Calculations on the reaction Rh(acac)(cod)* → Rh(cyclo[CCH2CH2CHCHCH2CH2CH])(acac)* + H* on Rh(211) precovered with 7.9 O per nm² (1.78 nm² cell, acac: acetylacetonate, cod: 1,5-cyclooctadiene) with harmonic transition-state theory on rev-vdW-DF2 (remark: this method missed its lab check on clean surfaces' barriers; the surface itself rearranges; may be too fast, as any rise to the separated fragments isn't counted) yield a base-10 logarithm of the forward reaction rate constant in s⁻¹ at 200 °C of 3.2, a base-10 logarithm of the forward reaction rate constant in s⁻¹ at 300 °C of 4.9 and a base-10 logarithm of the forward reaction rate constant in s⁻¹ at 400 °C of 6.0. With harmonic transition-state theory on optB88-vdW//rev-vdW-DF2, we obtain for the reaction chd* → cyclo[CH2CHCHCHCHCH]* + H* on Ru(0001) precovered with 11.8 F per nm² (1.02 nm² cell, chd: 1,3-cyclohexadiene) (remark: the same calculation in rev-vdW-DF2 missed its lab check on clean surfaces' barriers; includes a transfer of charge that depends on the cell, and is probably overstated; the barrier may be too low, as DFT didn't follow the whole path; may be too fast, as any rise to the separated fragments isn't counted) a base-10 logarithm of the forward reaction rate constant in s⁻¹ at 200 °C of 5.0, a base-10 logarithm of the forward reaction rate constant in s⁻¹ at 300 °C of 6.2 and a base-10 logarithm of the forward reaction rate constant in s⁻¹ at 400 °C of 7.0. With harmonic transition-state theory on optB88-vdW//rev-vdW-DF2, we obtain for the ALD surface step CH3CH2OH* + Cl* → CH3CH2O* + HCl* on Ir(111) with 7.8 nm⁻² of preadsorbed Cl (1.03 nm² surface supercell) (remark: the same calculation in rev-vdW-DF2 missed its lab check on clean surfaces' barriers; the layer rearranges into a higher form than its reference, and a lower one may exist; the barrier may be too high, as the path starts above the reactants' lowest state; the search may have missed a lower arrangement of the layer) a log10 of the forward reaction rate per site in s⁻¹ at unit coverages and 200 °C of -1.0, a log10 of the forward reaction rate per site in s⁻¹ at unit coverages and 300 °C of 1.5, a log10 of the forward reaction rate per site in s⁻¹ at unit coverages and 400 °C of 3.2 and a log10(k_rev/s⁻¹) at 300 °C, per site at unit coverages of 7.7.